First-principles data

Crystal, Space group, System, Functional, Volume per atom [Å3/atom]
monoclinic Hf2PtNiSi4, Pm, +1.5% biaxial strain in the (001) plane, PBEsol, 14.8